Calculated properties

Ni₅Si₃ (Pbam) by r²SCAN => formation enthalpy -0.46 eV atom⁻¹
InN (P42/mnm) by r2SCAN+rVV10 => formation enthalpy -0.10 eV atom⁻¹; vs lab value: InN (wurtzite, P63mc): formation enthalpy = -21 kJ/mol (298 K)
ScTaO₄ (scandium tantalate) (I4̄m2) by r²SCAN => formation enthalpy -3.45 eV atom⁻¹
V₃(BO₃)₂ (R3̄) by HSE06 => formation enthalpy -2.54 eV atom⁻¹
MgZn₅O₆ (Cmc2₁) by HSE06 => formation enthalpy -1.73 eV atom⁻¹
RbNa2Th6Mg8P8N6H (I4/mmm) by r²SCAN => formation enthalpy -1.27 eV atom⁻¹
Ba₄AgMo₅O₂₀ (P1̄) by r2SCAN+U => formation enthalpy -2.38 eV atom⁻¹
Na₂Sr₄CuZn₃AlSi₅ (R3m) by r2SCAN+rVV10 => formation enthalpy -0.37 eV atom⁻¹
β-platinum(IV) oxide by r²SCAN => formation enthalpy -0.62 eV atom⁻¹; vs lab value: PtO2 (phase not stated): formation enthalpy = -134 kJ/mol, or -0.464 eV/atom (298 K)
Li2ZnSi2Te2Se4 (P1) by r²SCAN => formation enthalpy -0.69 eV atom⁻¹
Ni₆Ga₂O₉ (P3̄1m) by r2SCAN+U => formation enthalpy -1.46 eV atom⁻¹
LiSi₂BO₆ (C2) by r²SCAN => formation enthalpy -2.81 eV atom⁻¹